{"compound": "α-cristobalite SiO2(101) with 4.9 single silanols per nm²", "system": "band of the rock of CH3 bonded to N (mixed with the antisymmetric N-C stretch of CH3 bonded to N; bend of OH bonded to Si; the 2nd highest in wavenumber of 3 such; 10 modes per cell) at the reacting site after the step O-SiMe3* + Sn(NMe2)4 → O-Sn(NMe2)3* + SiMe3(NMe2) (earlier: SiMe3(NMe2) binds at O-H and loses NMe2 as HNMe2), 1.6 nm² cell", "method": "r2SCAN+rVV10", "remark": "such values missed their lab check in r2SCAN+rVV10; the product may have lower forms", "lowest harmonic normal-mode frequency within the band [1/cm]": 1072, "highest harmonic frequency in the band [1/cm]": 1166, "vibrational wavenumber (harmonic, probing field normal to the surface) [1/cm]": 1106, "infrared absorption wavenumber (harmonic approx., in-plane field) [1/cm]": 1129}
{"compound": "Si(110) with adsorbed H covering the rest of the surface", "system": "band of the Si-H stretch of SiH bonded to three Si (mixed with the Ge-H stretch of GeH3 bonded to Si; 3 modes per cell) at the reacting site after the step Ge2H6(g) → GeH3* + GeH3* (at two bonded surface atoms (bare Si and bare Ge)), 1.3 nm² per periodic cell", "method": "r2SCAN+rVV10", "remark": "the product may have lower forms", "lowest harmonic normal-mode frequency within the band [1/cm]": 2154, "highest harmonic frequency in the band [1/cm]": 2180, "vibrational wavenumber (harmonic, probing field normal to the surface) [1/cm]": 2167, "infrared absorption wavenumber (harmonic approx., in-plane field) [1/cm]": 2155}
{"compound": "amorphous Al2O3 slab bearing 7.2 OH per square nanometer of surface", "system": "band of the bend of OH bonded to two Al (the highest in wavenumber of 3 such; 2 modes per cell) at the reacting site before the step O-H* + HfCl4 → O-HfCl3* + HCl, 1.1 nm² per periodic cell", "method": "r2SCAN+rVV10", "remark": "such values missed their lab check in r2SCAN+rVV10; one small patch, and a learned potential made the glass; other bonds also changed, which the equation doesn't show", "lowest harmonic normal-mode frequency within the band [1/cm]": 1069, "highest harmonic frequency in the band [1/cm]": 1098, "vibrational wavenumber (harmonic, probing field normal to the surface) [1/cm]": 1097, "infrared absorption wavenumber (harmonic approx., in-plane field) [1/cm]": 1088}